2H-aluminum nitride, substitutional nickel on the aluminum site (Ni(Al)), charge +1, spin 1, about C3v symmetry, nucleus: Al with 4 N at 1.89 Å, 5.03 Å from the atom with the most spin; r2SCAN on HSE06 geometries (remark: may be spin-contaminated); ²⁷Al C_Q: 0.60 MHz; N↑ − N↓ in the atom's Voronoi cell: 0.001 electrons
sapphire (alumina), lanthanum–yttrium complex (La(Al)–Y(Al)), charge +1, spin 1/2, about C1 symmetry, nucleus: Al with 6 O at 1.79 to 2.01 Å, 1.97 Å from the atom with the most spin; DD-PBE0 on HSE06 geometries; ²⁷Al C_Q: 4.33 MHz; N↑ − N↓ in the atom's Voronoi cell: -0.008 electrons